Computed values

At the DFT (r2SCAN) level, Ti6Mn6Fe3Ga2Si [No. 12] shows a ΔEf of -0.28 eV per atom.
According to r2SCAN+rVV10, BiGeNbSe6 [P1] has an atomic volume of 27.8 Å³ per atom.
At the DFT (r2SCAN) level, MgAl2TiO6 [Pna21] shows a mass per unit volume of 3.73 g cm⁻³, a formation energy with respect to competing phases of 10 meV atom⁻¹ and an atomization energy per atom of 6.33 eV per atom.
According to r2SCAN+U, SrMnWO6 [No. 216] has a mass per unit volume of 6.43 g cm⁻³ and a formation energy with respect to competing phases of 158 meV atom⁻¹.
At the r2SCAN+U level, HgNi8O9 [No. 166] shows an incompressibility of 194 GPa.
At the DFT (r2SCAN) level, ordered W0.5Mo0.5 [No. 227] shows an atomic volume of 15.8 Å³ per atom.
According to DFT (r2SCAN), CoPdSb [No. 129] has a ΔEf of -0.10 eV per atom.
According to DFT (r2SCAN), Nb3CrGaN [No. 198] has a mass per unit volume of 7.96 g cm⁻³, a formation energy with respect to competing phases of 65 meV atom⁻¹, an atomization energy per atom of 5.68 eV per atom and a D(EF) of 0.32 per eV per atom.
At the r2SCAN+rVV10 level, ScVMoO7 [No. 14] shows a net magnetization of 0.00 μB/atom.
According to DFT (r2SCAN), V16Fe32Al15Si [No. 229] has an incompressibility of 242 GPa.
According to r2SCAN+U, Au5VO4 [No. 13] (NSP calculation) has a mass per unit volume of 11.36 g cm⁻³ and a D(EF) of 0.208 per eV per atom.
At the r2SCAN+rVV10 level, Cu2MnHfS4 [No. 12] shows an atomic volume of 18.1 Å³ per atom.